Computed values

| Formula | Space group | Case | Method | Remark | Substitution energy [eV] |
|---|---|---|---|---|---|
| Ti2Ir6B | Fm-3m | V substituting for Ti, 1 in 8 | optB88-vdW | doubtful: it includes the strain energy of another functional's geometry | 1.7 |
| AgNi$_6$S$_8$ | #148 | point defect Cl$_\text{S}$ (next to 1 Ag and 3 Ni), 1 in every 16 substituted | PBEsol | - | 0.1 |
| Ga5Al3AsSb7 | Pmm2 | Sn substituting for Al (site 2 of 3), 1 in 6 | LAK | doubtful: it includes the strain energy of another functional's geometry | 1.0 |
| Ba$_2$Bi$_2$Zn | #36 | point defect Se$_\text{Bi}$ (8-fold site), 1 in every 12 substituted | HSE06 | doubtful | -1.6 |